Computed values

Q: What does r²SCAN give for an O atom (bonded to 1 Ga and 3 Zn; 3.30 Å from the defect) at interstitial H (charge -1; as a hydroxyl; nearest metals Zn at 2.4 Å, Ga at 2.5 Å, Ga at 2.6 Å, Zn at 2.6 Å and Ga at 2.9 Å) in amorphous ternary oxide containing gallium and zinc in a mole ratio of 1 to 1 (remark: not checked against measurements; a learned potential made the glass; metals trap two of the electrons; without the cell's charged background, about 0.2 eV higher per unit of positive charge; with the core hole its sign may differ)?
A: The initial-state O 1s binding-energy shift (relative to its element's mean in the defect-free film) is 0.63 eV and the initial-state O 1s binding-energy shift (relative to the same atom without the defect) is 0.05 eV.

Q: What does r²SCAN give for the N_As–V_Ga center in zinc-blende GaAs (charge -1, C3v symmetry, atom: the defect's N, with 3 Ga as neighbours) (remark: the ground state's spin is unsure; the cell may be too small)?
A: The on-site force constant (stiffest axis, with all other atoms held) is 17.8 eV/Å², the on-site force constant (middle axis, with all other atoms held) is 17.8 eV/Å² and the on-site force constant (softest axis, with all other atoms held) is 3.56 eV/Å².

Task: estimate the r²SCAN result for the C_O–Y_Zr center in monoclinic ZrO2 (P21/c) (q = +3, 3-fold coordinated O site, host O–Zr bond lengths 2.05–2.16 Å).
Answer: Bader charge of O (one atom 3.0 Å from the defect's centre) -1.36 e, Bader charge of O (one atom 3.1 Å from the defect's centre) -1.36 e, Bader charge of O (one atom 3.3 Å from the defect's centre) -1.33 e, Bader charge of O (mean over 2 atoms 3.4 Å from the defect's centre) -1.30 e, Bader charge of Zr (one atom 3.4 Å from the defect's centre) 2.62 e and Bader charge of O (one atom 3.5 Å from the defect's centre) -1.31 e

Q: What does GGA-PBEsol give for the band of the bend of SiH bonded to three Ge (2 modes per cell) at the reacting site before the step Si-H* + Hf(NEtMe)4 → Si-Hf(NEtMe)3* + HNEtMe on Si0.5Ge0.5(100)-(2×1), with one H on each dimer atom (1.2 nm² cell) (remark: one random arrangement of the alloy)?
A: The harmonic wavenumber (intensity-weighted mean) is 575 cm-1.

Task: estimate the HSE06-D3(BJ)//r2SCAN+rVV10 result for the reaction Cu(Me2amd)* → Cu vacancy + Cu(Me2amd)(g) (Me2amd = N,N'-dimethylacetamidinate) at a top Cu atom (originally bonded to 3 Cl) on CuCl(110) slab (cell area 1.60 nm²) (remark: not checked against measurements; the whole slab distorted, so it may not be the real surface).
Answer: desorption energy of the etch product 3.66 eV

Q: What does r2SCAN+rVV10 give for the etch step (*C)2(*CF)CF + H(g) → (*C)(*CF)CHF + *C• (H• breaking the C-C back bond) on diamond(100)-(2×1) with F on both atoms of every dimer, one each (cell area 1.01 nm²)?
A: The length of the new C-H bond in the product is 1.08 Å.

Q: What does r2SCAN on r2SCAN+rVV10 geometries give for a Cl atom (bonded to Ti of the surface) of reacted SiMe3Cl (split into C3H9Si (on O) and Cl (on Ti)) on clean rutile TiO2(110) surface (surface concentration Γ = 0.87 nm⁻²) (remark: other products may be lower)?
A: The Bader charge of Cl (ground state) is -0.55 e, the Bader charge of Cl (with the core hole, counting its charge) is 0.09 e and the adsorbate's gain of Bader electrons with the core hole (which overstates the charge transfer) is 0.33.

Q: What does LAK on r2SCAN geometries give for an H on metal at interstitial H (charge -1) in amorphous ternary oxide containing indium and gallium in a mole ratio of 1 to 1 (remark: such values missed their lab check, which had only other elements; a learned potential made the glass; some sites include a lasting rearrangement of the glass; most sites probably have a lower form)?
A: The size of the quadrupole coupling C_Q of ²H (mean over the 7 sites where it's bonded to 2 In) is 0.061 MHz and the size of the quadrupole coupling C_Q of ²H (mean over the 14 sites where it's bonded to 1 In and 1 Ga) is 0.083 MHz.

Q: What does HSE06 ΔSCF on r2SCAN geometries give for the La_Hf–V_O center in zircon-type HfSiO4 (charge -1, atom: Hf with 7 O at 2.07 to 2.26 Å, 2.3 Å from the defect) (remark: such values missed their lab check, which had only other elements; the frozen core may make Hf's shifts 10 to 20% too large)?
A: The core-level Hf 4f binding-energy shift (relative to the perfect crystal) is -0.64 eV.

Q: What does LC-ωPBE-D3(BJ)/SMD//B3LYP-D4 give for Ge-O bond breaking by F⁻(aq) in GeO2 modeled as a Ge(OH)3-OGe(OH)3 cluster (no further explicit waters, etchant at 1 mol/L, associative path) (remark: this method missed its lab check; with so few waters the separated reactants lie too high, so the etchant seems too reactive)?
A: The Gibbs energy of the reactant complex relative to the separated reactants (25 °C) is -54.8 kJ/mol, the Gibbs energy of the first transition state relative to the separated reactants (Ge-F forms, 25 °C) is -48.2 kJ/mol, the Gibbs energy of the intermediate relative to the separated reactants (adduct, 25 °C) is -69.7 kJ/mol and the Gibbs energy of the product complex relative to the separated reactants (25 °C) is -20.1 kJ/mol.

Task: estimate the r²SCAN result for an In atom (with a share of the trapped electrons; neighbours O at 2.20, 2.22, 2.26, 2.30 and 2.43 Å; nearest metal Ga at 2.76 Å; 2.92 Å from the defect) at interstitial H (charge -1; as a hydroxyl; nearest metals Ga at 2.4 Å, Zn at 2.4 Å, Ga at 2.5 Å, Ga at 2.5 Å and In at 2.8 Å) in amorphous In-Ga-Zn oxide (In:Ga:Zn = 1:4:1) (remark: a learned potential made the glass; metals trap two of the electrons, and in HSE06 such forms are almost never as stable as charge +1).
Answer: gain of s electrons in the atom's sphere (relative to the same atom without the defect) 0.09

Q: What does r2SCAN ΔSCF on r2SCAN+rVV10 geometries give for a C atom (in C5H12CuNO; bonded to 3 H and N; one of 2 alike) of the adsorbed product of the step Si-H* + Cu(dmap)2 → Si-Cu(dmap)* + Hdmap (dmap = 1-dimethylamino-2-propoxo) on Si(100)-(2×1):H with H–Si–Si–H dimers (surface concentration Γ = 0.85 nm⁻²) (remark: not checked against measurements; the product may have lower forms)?
A: The core-level C 1s binding-energy shift (relative to C bonded to 4 H in gaseous CH4) is -0.20 eV, the initial-state part of the C 1s shift (relative to C bonded to 4 H in gaseous CH4) is 2.01 eV and the final-state (screening) part of the C 1s shift (relative to C bonded to 4 H in gaseous CH4) is -2.21 eV.

Task: estimate the HSE06 on r2SCAN geometries result for a Ga atom (bonded to 5 O; 3.68 Å from the defect) at an O vacancy (charge +2; the missing O was bonded to 1 In, 2 Ga and 1 Zn; nearest metals Zn at 2.2 Å, Ga at 2.3 Å, Ga at 2.4 Å, In at 2.5 Å and Zn at 3.4 Å) in amorphous phase of In-Ga-Zn-O with 3:1:2 cation stoichiometry (remark: such values missed their lab check; a learned potential made the glass).
Answer: quadrupole coupling C_Q of ⁷¹Ga 15.0 MHz

Q: What does LDA on PBEsol geometries give for Si randomly substituted for Al in cubic RuAl (Pm-3m) (24% of Al sites, equivalent to 11.8 per 100 total lattice sites)?
A: The density of states at the Fermi level is 0.70 states/(eV atom).

Q: What does RPBE//rev-vdW-DF2 give for the formation of Si(CH3)3* and H* from SiH(CH3)3* on the Mo(110) slab with Cp preadsorbed at a surface density of 2.3 nm⁻² (A = 1.75 nm²) (remark: the clean surface's value is doubtful; the clean surface's cell may differ in width)?
A: The energy of the transition state less that on the clean surface, both relative to the gas is 0.09 eV.

Q: What does DD-PBE0 on HSE06 geometries give for the point defect W_i in alpha-GaN (charge +1, spin 1/2, about Cs symmetry, nucleus: Ga with 2 N at 1.87 to 1.89 Å and 1 W at 2.34 Å, 2.34 Å from the atom with the most spin, mean of 2 alike) (remark: the isotropic part lacks core polarization)?
A: The isotropic ⁶⁹Ga hyperfine coupling a is 98.5 MHz and the axial ⁶⁹Ga hyperfine coupling b (A∥ = a + 2b) is 14.9 MHz.

Q: What does HSE06-D3(BJ)//r2SCAN+rVV10 give for the etch step (*O)2SiF2 + CF2(g) → (*O)SiF2-CF2-*O (CF2 inserting into the Si-O back bond; once the site has reacted with 1 HF) on a-SiO2 with a surface fluorine concentration of 4.1 at./nm² (initial bond lengths of one Si at the site: Si–F 1.56, 1.57 Å and Si–O 1.60, 1.60 Å, 1.60 Å bond cleaved, 1.45 nm² cell) (remark: not checked against measurements; an adsorbed atom ends beneath the surface; one patch of a glass that a learned potential made; one site of one small amorphous model; the surface is metastable, as it has a lower form)?
A: The reaction energy (from the separated reactants to the product, at the best site found) is -1.03 eV.

Task: estimate the rev-vdW-DF2 result for Al(N,N'-dimethylacetamidinate)(C2H5)2 on Al-terminated Ni2Al3(10-11) (Me-amd: N,N'-dimethylacetamidinate).
Answer: shortest bond from adsorbate N to surface Al 2.01 Å, shortest bond from adsorbate C to surface Al 2.05 Å, longest Al-C bond length within the adsorbate 2.48 Å, longest C-C bond length within the adsorbate 1.54 Å, Al-N bond length within the adsorbate 1.98 Å and longest C-N bond length within the adsorbate 1.56 Å

Q: What does DD-PBE0 on r2SCAN geometries give for Ag interstitial in a-Si3N4 (charge q = -1, EF − E_VBM = Eg/2, mean of the per-cell minimum-energy sites) (remark: not checked against measurements; a learned potential made the glass; the guest binds to a flaw of the glass in some cells)?
A: The solution energy (against a free Ag atom) is -0.24 eV.

Q: What does ωB97M-V/C-PCM//B3LYP-D4 with no outer waters give for the ligand exchange [Au(C3H4N2)(H2O)]⁺ + C3H4N2 → [Au(C3H4N2)2]⁺ + H2O in water (ligand, in any protonation state: imidazole) (remark: the same calculation in ωB97M-V/SMD missed its lab check)?
A: The log10 of the binding constant at 25 °C is 12.9.

Q: What does r2SCAN with semicore states give for a Ga atom (bonded to 4 O at 1.81 to 1.88 Å) (the higher in coupling of 2 such) in amorphous ternary oxide containing indium and gallium in a mole ratio of 1 to 5 (sample 6, generated by quenching, no defect introduced) (remark: such values missed their lab check; a learned potential made the glass)?
A: The quadrupole coupling C_Q of ⁷¹Ga is 24.6 MHz.

Q: What does r2SCAN-D4//ωB97X-D3(BJ) give for the gas-phase dissociative ionization e⁻ + SeCl(OtBu) → SeCl⁺ + OtBu + 2 e⁻ (remark: not checked against measurements)?
A: The thermochemical threshold energy at 0 K is 11.52 eV.

Task: estimate the r2SCAN+rVV10 result for the noncentrosymmetric orthorhombic Pca2₁ polymorph of Hf0.5Zr0.5O2 (in-plane lattice fixed to the polar phase's (101) plane at -2% biaxial strain, most stable orientation of this phase, one Hf16Zr16O64 special quasirandom structure).
Answer: effective coordination number of Hf 6.8, mean bond length of Hf 2.119 Å, effective coordination number of Zr 6.8, mean bond length of Zr 2.131 Å, effective coordination number of O 3.4 and mean bond length of O 2.123 Å

Task: estimate the PBEsol on r2SCAN+rVV10 geometries result for Sr-doped rutile TiO2 with 1 Sr replacing Ti and 1 O vacancy per 12 formula units (lowest in energy of the arrangements tried, relaxed to σij = 0, P1 space group, indexed on the ideal rutile cell with a ≤ b) (remark: not checked against measurements; the rutile cell is probably only metastable; the rutile cell is partly reconstructed; the rutile cell can't hold a distortion that may lower it).
Answer: mean Born effective charge of Ti along a 5.41 e, mean Born effective charge of Ti along b 5.65 e, mean Born effective charge of Ti along c 6.00 e, mean Born effective charge of Sr along a 2.81 e, mean Born effective charge of Sr along b 2.73 e and mean Born effective charge of Sr along c 3.11 e

Q: What does RPBE at r2SCAN's lattice give for the P_Te–P_Te center in sphalerite-type CdTe (charge +2, C1 symmetry, local vibrational mode: the 2nd highest of 7 found about its light atoms, mainly a stretch of Cd-P)?
A: The harmonic wavenumber (64-site cell, one k-point) is 323 cm-1.

Task: estimate the RPBE on rescaled r2SCAN geometries result for an interstitial oxygen atom paired with a substitutional sulfur atom on the ruthenium site in hexagonal Ru (P63/mmc) (pair at 2.07 Å in a cell of 96 lattice sites, no bridging host atoms, 3 Ru in the first shell of O) (remark: not checked against measurements; the interaction reaches far, so further shells and periodic images may matter).
Answer: binding energy (positive if they attract) 1.266 eV

Q: What does r2SCAN+rVV10 give for the band of the C-C stretch of CH3 bonded to C (mixed with the N-C stretch of CH3 bonded to N; the higher in wavenumber of 2 such; 2 modes per cell) at the reacting site before the step N-Hf(NH2)(NEtMe)2* + NH3 → N-Hf(NH2)2(NEtMe)* + HNEtMe (earlier: Hf(NEtMe)4 binds at N-H and loses NEtMe as HNEtMe, then NH3 replaces the grafted group's NEtMe with NH2, releasing HNEtMe) on β-Si3N4(0001) with 6.0 NH2 and 6.0 NH per nm² (1.5 nm² cell) (remark: not checked against measurements)?
A: The infrared intensity (per cell, field normal to the surface) is 12 km/mol.

Q: What does LAK on r2SCAN geometries give for c-SrTiO3:Ce (Pm-3m) with Ce_Sr on 6.25% of Sr sites, 1.0×10²¹ cm⁻³ (periodically doped with neutral impurities, r2SCAN cell parameters from before doping, excluding SOC) (remark: not checked against measurements; forms that distort the whole host were lower)?
A: The mean energy of the second-lowest majority-spin Ce f level in the conduction band (above the valence band edge) is 4.25 eV, the bottom of the second-lowest majority-spin Ce f level in the conduction band (above the valence band edge) is 4.09 eV, the top of the second-lowest majority-spin Ce f level in the conduction band (above the valence band edge) is 4.51 eV, the filling of the second-lowest majority-spin Ce f level in the conduction band is 0.0 % and the share on Ce of the second-lowest majority-spin Ce f level in the conduction band is 49 %.

Q: What does r²SCAN give for Pd migration by the interstitial mechanism in ZrN (Fm-3m)?
A: The Bader charge of Pd (at the transition state) is -0.18 e, the magnetic moment of Pd (at the transition state) is 0 μB, the relaxation volume (at the transition state) is 24.9 Å³, the shortest Pd-N distance (at the transition state) is 2.01 Å and the shortest Pd-Zr distance (at the transition state) is 2.28 Å.

Q: What does ωB97M-V/SMD//B3LYP-D4 give for the intermediate in the aqueous cleavage of the Si-H bond of Si(OH)-H on an edge of a ten-atom cage cut from silicon and capped with H, as on a (100) face (a cluster model of silicon) by F⁻ with NH4⁺ (3 further explicit waters, etchant at 1 mol/L, its parts already together, associative path; at this point: adduct)?
A: The Si-H Wiberg bond order (bond to the leaving group) is 0.79, the intrinsic atomic orbital charge on the central Si is 0.84 e, the intrinsic atomic orbital charge on the leaving H is -0.27 e and the Si-F Wiberg bond order (new bond) is 0.30.

Q: What does HSE06 on r2SCAN geometries give for a Ga atom (bonded to 4 O; 3.61 Å from the defect) at an O vacancy (charge +2; the missing O was bonded to 2 Ga and 1 Zn; nearest metals Zn at 2.1 Å, Ga at 2.4 Å, Ga at 2.6 Å, Ga at 2.9 Å and Ga at 3.2 Å) in amorphous ternary oxide containing gallium and zinc in a mole ratio of 5 to 1 (remark: such values missed their lab check; a learned potential made the glass)?
A: The quadrupole coupling C_Q of ⁷¹Ga is 6.8 MHz.

Q: What does r²SCAN give for Si on C's site near the interface of nitrided SiO2 on the polar faces of 4H-SiC (0.4 Å into the 4H-SiC from interface 2, the C face, (000-1), of 4H-SiC against nitrided SiO2, at a site bonded to 1 O + 3 Si) (remark: one site in one model; one charge is only metastable; includes a wider rearrangement of the stack; not converged with the cell's size; the same calculation in HSE06 missed its lab check)?
A: The transition level above valence band of 4H-SiC (+2/+1) is -0.71 eV.